First-principles data

Q: What does TASK give for an N vacancy near the interface of Si3N4 on polar GaN surfaces (Ga-face (0001) GaN/a-Si3N4 interface 1, 5.1 Å into the Si3N4) (remark: one site in one model; shallow levels aren't counted; includes a wider rearrangement of the stack; its rebonding leaves an atom further out short of a bond)?
A: The equilibrium charge state with EF = E_VBM of GaN is 3 e.